Calculations on the etch step (*N)2(*NH)HfF + HF(g) + H2O(g) → (*N)2HfF2···*NH2 + H2O(g) (HF adding across the Hf-N back bond (to *NH), with H2O as the proton's relay; Hf in place of the reacting Si atom; the site also has a dative bond to *NH) on β-Si3N4(0001) with 6.0 NH2 and 6.0 NH per nm² (1.50 nm² cell) with HSE06-D3(BJ)//r2SCAN+rVV10 with a ωB97M-V cluster correction (remark: not checked against measurements) yield an E<sub>coads</sub> (both molecules before reaction, negative when bound) of -1.46 eV. Calculations on the etch step (*Ge)2(*GeBr)GeBr + H2O(g) + H2O(g) → (*Ge)2(*GeBr)Ge(OH) + HBr(g) + H2O(g) (H2O replacing Br, with a second H2O as the proton's relay) on Ge(100)(2×1) with two Br atoms per dimer (one on each Ge) (1.28 nm² supercell) with HSE06-D3(BJ)//r2SCAN+rVV10 with a ωB97M-V cluster correction (remark: not checked against measurements) yield an E<sub>coads</sub> (both molecules before reaction, negative when bound) of -0.90 eV, a net energy change from isolated reactants to isolated products of 0.79 eV, a reaction energy from separated reactants to adsorbed products of 0.18 eV and an E(both gaseous products desorbed) − E(both adsorbed) of 0.61 eV. With HSE06-D3(BJ)//r2SCAN+rVV10 with a CCSD(T) cluster correction, we obtain for the etch step (*O)SiF3 + HCl(g) + NH3(g) → *OH + NH3(g) + SiClF3(g) (HCl breaking the last Si-O back bond, with NH3 as the proton's relay; once the site has reacted with 2 HF) on α-cristobalite SiO<sub>2</sub>(101) slab terminated by 4.9 single Si–OH groups per nm² of surface (1.63 nm² supercell) (remark: not checked against measurements; a proton is already shared or passed in the adsorbed state) an E<sub>coads</sub> (both molecules before reaction, negative when bound) of -1.78 eV. With HSE06-D3(BJ)//r2SCAN+rVV10 with a ωB97M-V cluster correction, we obtain for the etch step (*Ge)(*Si)GeF2 + HF(g) + H2O(g) → (*Ge)GeF3 + *SiH + H2O(g) (HF breaking the Ge-Si back bond, with H2O as the proton's relay; once the site has reacted with 1 HF) on (2×1)-reconstructed Si<sub>0.5</sub>Ge<sub>0.5</sub>(100) surface with each dimer atom terminated by one hydrogen atom (at the Ge that loses its 2.39 Å bond, starting from F at 1.75 and 1.77 Å, Si at 2.39 Å and Ge at 2.43 Å, 1.22 nm² surface cell) (remark: not checked against measurements; one random arrangement of the alloy) an E<sub>coads</sub> (both molecules before reaction, negative when bound) of -0.91 eV, a net energy change from isolated reactants to isolated products of -0.27 eV, a reaction energy from separated reactants to adsorbed products of -0.48 eV and a desorption energy E<sub>des</sub> of the volatile product of 0.21 eV. Calculations on the etch step (*Si)(*SiH)Si(OH)2 + H2O(g) + NH3(g) → (*SiH)Si(OH)3 + *SiH + NH3(g) (H2O breaking the Si-Si back bond, with NH3 as the proton's relay; once the site has reacted with 1 H2O) on (110) surface of silicon with every outermost atom terminated by a single hydrogen atom (1.25 nm² supercell) with r2SCAN+rVV10 (remark: not checked against measurements) yield an E<sub>coads</sub> (both molecules before reaction, negative when bound) of -1.03 eV, a net energy change from isolated reactants to isolated products of -1.60 eV, a reaction energy ΔE at the most favourable site found (isolated reactants to isolated products) of -1.65 eV, a reaction energy from separated reactants to adsorbed products of -1.72 eV and a desorption energy E<sub>des</sub> of the volatile product of 0.12 eV.